- GaAs, C$_{Ga}$ center, charge 0, 1 unpaired e⁻, defect conc. 1E20/cm³, temp. 300 K, BTE-RTA: r2SCAN + T-matrix and Boltzmann transport (remark: this method missed its lab check; leaves out scattering by the defect's spin or reorientation; the change in the bonds probably reaches beyond the atoms calculated) frequency at which the cumulative κ$_L$ reaches 50% of its total 1.5 THz, phonon mean free path ℓ at which the normalised accumulated κ is 50% 200 nm
- vanadium–cobalt neutral-atom pair in isolation, sign convention: + for a positive Co end, state: lowest found: scalar-relativistic r2SCAN dipole at 1.8 Å internuclear separation -1.47 D
- diamond cubic Si (Fd-3m), interstitial C next to interstitial N, charge -1, Cs symmetry, local vibrational mode: the 3rd highest of 6: RPBE at r2SCAN's lattice harmonic frequency calculated in the 64-atom host supercell with one k-point 787 1/cm
- OH-terminated SiO$_2$(101) (α-cristobalite, single silanols, 4.9 OH nm⁻²), etch step (*O)SiF3 + H2(g) → *OH + SiHF3(g) (H2 breaking the last Si-O back bond; once the site has reacted with 2 HF), simulation box with 1.63 nm² in-plane area: r2SCAN+rVV10 position of the slab's highest occupied electronic level after the step and loss of any gaseous product (vacuum level set to zero) -8.35 eV, vacuum-aligned lowest unoccupied level of the product slab, free of gaseous products -1.64 eV, shift in the out-of-plane dipole per cell relative to the pre-step surface (positive toward vacuum, after reaction and loss of any volatile product) -0.08 e Å
- protolytic ligand substitution of TiCl$_4$(g) with CH$_3$CH(CH$_3$)OH(g) that produces Ti(CH$_3$CH(CH$_3$)O)Cl$_3$(g) and releases HCl(g): transition-state theory with Eckart tunneling on PBE0-D3(BJ)//ωB97X-D3(BJ) (remark: the same calculation in ωB97M-V missed its lab check on rates) log10 of the high-pressure-limit rate constant (cm³ molecule⁻¹ s⁻¹) at 100 °C -15.7, log10 of the high-pressure-limit rate constant (cm³ molecule⁻¹ s⁻¹) at 200 °C -15.5, log10 of the high-pressure-limit rate constant (cm³ molecule⁻¹ s⁻¹) at 300 °C -15.4, log10 of the high-pressure-limit rate constant (cm³ molecule⁻¹ s⁻¹) at 400 °C -15.3
- thermal Ru ALD on Ru(0001) using (ethylbenzene)(1,3-butadiene)Ru(0) and HCOOH, doses: 10 Pa for 2 s then 100 Pa for 10 s, with 5 s purges, PhEt: ethylbenzene: a mean-field microkinetic model on rev-vdW-DF2 (worse than guessing on published processes) (remark: this model missed its lab check; the precursor already loosens a ligand as it lands; the model has no sink for the precursor's carbon, so any that stays limits growth; no sign that the precursor is stable; rests on which adsorbates are assumed to crowd each other; the precursor may go on decomposing, so the real window may end far lower; the film may be impure) ALD window upper limit (scan range 50–400 °C) 400 °C
- hydroxylated m-ZrO$_2$($\bar{1}$11) with 4.5 × 10¹⁴ bridging OH/cm², reaction [C4H11O3P]* + Ru(tmm)(CO)3 → [C4H11O3P]Ru(tmm)(CO)2* + CO (Ru(tmm)(CO)3 = tricarbonyl(trimethylenemethane)ruthenium) at a full inhibitor layer of butylphosphonic acid (bound by BuPO3H2 + OH* → PC4H10O3* + H2O; 4.5 per nm²), supercell area 1.33 nm², p$_{gas}$ = 10 Pa: transition-state theory on optB88-vdW//r2SCAN+rVV10 (remark: not checked against measurements; the reference layer relaxed to a lower form; the separated products may be too high; with estimated vibrations) Arrhenius activation energy for desorption of the gaseous product at 250 °C 0.53 eV, lg(k$_{des}$/s⁻¹) for gaseous product desorption, T = 250 °C 7.0
- a-InGaZnO$_4$ cooled at a rate of 270 × 10¹² K/s, O atom (bonded to 2 Ga and 2 Zn; 3.60 Å from the defect) at an O vacancy holding one H (charge -1; as H on metal; the missing O was bonded to 1 In, 1 Ga and 2 Zn; nearest metals Zn at 1.8 Å, In at 2.0 Å, Ga at 2.2 Å, Zn at 2.3 Å and In at 3.4 Å): LAK on r2SCAN geometries (remark: such values missed their lab check; a learned potential made the glass; it may ionize in a larger cell; metals trap two of the electrons, and in HSE06 such forms are almost never as stable as charge +1; includes a lasting rearrangement of the glass) nuclear quadrupole coupling constant C_Q of ¹⁷O 4.18 MHz
- methylated silica glass (SiCOH) with three Si atoms for every two methyl groups (simulation cell Si$_{27}$C$_{18}$O$_{45}$H$_{54}$), reaction Si-CH3 + HBr → Si-Br + CH4 of one molecule with one Si-CH3 bond, 3-bond average, typical sites: r2SCAN+rVV10 (remark: this method missed its lab check on reaction energies; the glass is a bond-switching model) reaction energy (relative to the gas-phase molecule and pristine glass, by-product in the gas phase, negative if exothermic) -0.98 eV
- amorphous In-Ga oxide (In:Ga = 2:1), In atom (with a share of the trapped electrons; neighbours O at 2.07, 2.18, 2.27 and 2.62 Å; nearest metal In at 2.78 Å; 2.53 Å from the defect) at interstitial H (charge -1; as a hydroxyl; nearest metals Ga at 2.4 Å, In at 2.5 Å, Ga at 2.6 Å, In at 2.6 Å and In at 2.7 Å): HSE06 on r2SCAN geometries (remark: such values missed their lab check, which had only other elements; a learned potential made the glass; metals trap two of the electrons, and in HSE06 such forms are almost never as stable as charge +1) quadrupole coupling constant C_Q of ¹¹⁵In -438 MHz, η (EFG) 0.42
- zinc-blende AlAs (F-43m), Se on As's site, with the pure elements as reservoirs: rev-vdW-DF2 with HSE06 band edges (remark: not checked against measurements) formation energy for E$_F$ in the middle of the band gap -0.34 eV, favoured charge state with the Fermi energy at the middle of the band gap 1 e
- the reaction Ti(NH)Br2* → Ti(HBr)NBr* on N/Ti-terminated TiN(100): r2SCAN+rVV10//rev-vdW-DF2 (remark: the same calculation in rev-vdW-DF2 missed its lab check) barrier height from the adsorbed reactant to the transition state 3.17 eV
- single Mo atom on freestanding InSe monolayer with one Se vacancy in the top Se layer, as adsorbed, incident from above, supercell with 63 atoms in the sheet: r2SCAN+rVV10 HOMO energy relative to the vacuum level on the atom's side -5.50 eV, energy of the lowest unoccupied state referenced to the atom-side vacuum level -4.49 eV
- the gas-phase reaction CuCp → Cu + Cp: a collision-limit estimate on PBE0-D3(BJ) (remark: not checked against measurements) log10 k$_∞$ (s⁻¹), upper bound, 200 °C -5.8, log10 k$_∞$ (s⁻¹), upper bound, 300 °C -1.8, log10 k$_∞$ (s⁻¹), upper bound, 400 °C 1.0
- (bis(trimethylsilyl)amido)diethylindium adsorbed on bare Cu(111), non-dissociative adsorption, θ = 0.67 nm⁻²: rev-vdW-DF2 shortest bond from adsorbate In to surface Cu 2.79 Å
- pristine Mo(110), ordered monolayer of the carboxylic acid C3H6O2 (R-COOH → RCOO* + ½ H2, R = ethyl), 3.58 molecules per square nanometre, with 1 in the computational cell: BEEF-vdW on rev-vdW-DF2 geometries (remark: not checked against measurements) substrate work function before coating 4.79 eV
- free-standing HfO$_2$ slab (parent phase: polar orthorhombic Pca21, orientation: (100), cation layers: 6), polar axis along c, 1×2 supercell, clean surfaces, 2 Al substituting for Hf in the second cation layer, 1 O vacancy, both per 51 Å² supercell: one-shot HSE06 on r2SCAN+rVV10 orbitals and geometries (remark: not checked against measurements; the doped film is only metastable; the k-mesh can miss a band edge) ionisation energy I for the face near the dopant sites 8.35 eV, IE (face away from the dopants) 8.42 eV, electron affinity E$_{ea}$ of the film face nearer the dopant atoms 3.03 eV, EA (far face) 3.10 eV, calculated bandgap energy (counting any surface states) 5.32 eV
- wurtzite ZnO with Mg on 50% of the cation sites, (0001) film at +3% biaxial strain, one quasi-random Zn24Mg24O48 cell, single domain: DFT (LDA) (remark: not checked against measurements) elastic tensor component C$_{11}$ 203 GPa, elastic tensor component C$_{12}$ 117 GPa, elastic tensor component C$_{13}$ 114 GPa, elastic tensor component C$_{33}$ 85 GPa, elastic tensor component C$_{44}$ 57 GPa
- Ge-doped wurtzite Al$_{0.75}$Sc$_{0.25}$N with Ge on 12.5% of cation sites and charge-compensating vacancies on 4.17% of cation sites, unstressed, disorder represented by a single Al$_{28}$Sc$_{12}$Ge$_6$N$_{48}$ quasirandom cell: r2SCAN+rVV10 Bader charge of Al (average) 2.50 e, Bader charge of Ge (average) 2.06 e, Bader charge of Sc (average) 1.90 e, Bader charge of N (average) -2.19 e
- non-crystalline In–Ga–Zn oxide with [In]:[Ga]:[Zn] = 3:2:1, O atom (bonded to 3 In; 3.10 Å from the defect) at an O vacancy holding two H (charge 0; as two H on metals; the missing O was bonded to 2 In, 1 Ga and 1 Zn; nearest metals Zn at 1.9 Å, Ga at 2.1 Å, In at 2.5 Å, In at 3.1 Å and In at 3.6 Å): DFT-r2SCAN (remark: not checked against measurements; a learned potential made the glass; with the core hole its sign may differ) initial-state contribution to the O 1s binding energy shift from the average over O atoms in the defect-free film -0.48 eV, initial-state O 1s core-level shift (CLS) from the same atom's binding energy in the pristine structure 0.03 eV
- a-In-Ga-Zn-O (In:Ga:Zn = 2:2:1) containing an Cl_i defect, mean over sites, Fermi level at the conduction band minimum, against ½Cl$_2$: DD-PBE0 (remark: a learned potential made the glass; not checked against measurements) formation energy in charge state -1 -1.04 eV
- aqueous cleavage of the Si-O bond of Si(CH3)(OH)2-OSiH3 (a cluster model of a low-k organosilicate) by HO2⁻ (keeping its O-O bond), microsolvated by 3 extra waters, 1 mol/L etchant, associative route: ωB97M-V/SMD//B3LYP-D4 (remark: this method missed its lab check; the change with temperature is unreliable) ΔG‡ at 80 °C (maximum rise in G from the reactants or any prior minimum) 61.6 kJ mol⁻¹, log10 of the per-bond transition state theory rate in s⁻¹ at 80 °C in 1 M etchant 3.8
- hydroxylated α-Al2O3(0001), with 15.3 bridging OH per nm², Al atom (bonded to 2 C and Cl, and to O of the surface) of intact adsorbed AlMe2Cl, coverage 0.73 per nm²: PBEsol ΔSCF on r2SCAN+rVV10 geometries (remark: its lab check passed, but had no case like this) aluminum 2p3/2 core-electron binding energy shift (ΔCEBE) from the same level in the substrate 0.15 eV
- non-crystalline In–Ga–Zn oxide with [In]:[Ga]:[Zn] = 2:1:1, 99 O atoms, defect-free, melt-quenched sample 1: DFT-r2SCAN (remark: not checked against measurements; a learned potential made the glass) mean initial-state 1s binding energy of the 6 O atoms bound to 3 In and 1 Ga minus that of all O atoms 0.22 eV, mean initial-state 1s binding energy of the 6 O atoms bound to 3 In and 1 Zn minus that of all O atoms 0.27 eV, mean O 1s core-level binding-energy shift in the initial-state approximation for the 3 sites bonded to 4 In, with respect to the mean of all O sites 0.06 eV, mean initial-state 1s binding energy of the 4 O atoms bound to 1 In and 2 Ga minus that of all O atoms 0.09 eV, mean O 1s core-level binding-energy shift for the 15 sites with 1 In, 1 Ga and 1 Zn nearest neighbors (initial state, relative to the mean of all O sites) -0.14 eV, mean O 1s core-level binding-energy shift for the 4 sites with 1 In, 1 Ga and 2 Zn nearest neighbors (initial state, relative to the mean of all O sites) 0.15 eV